{"formula": "InLaMgSr", "sg": "F-43m", "case": "(110) face, 8.4 Å thick layer", "xc": "r²SCAN", "WF [eV]": 3.3}
{"formula": "AgAu4Pd4", "sg": "I4/mmm", "xc": "PET-MAD-S 1.6 (machine-learned potential)", "compression modulus [GPa]": 134}
{"formula": "HfCa2O4", "sg": "Pbam", "case": "bismuth at the hafnium position, 1/4 substitution", "xc": "r²SCAN+D3(BJ)", "substitution energy E_sub [eV]": 8.5}
{"formula": "Y3BiO4Se2", "sg": "Amm2", "xc": "SevenNet-l3i5 (machine-learned potential)", "isotropic aggregate VS [km/s]": 1.709, "Debye temperature (elastic) [K]": 217.9}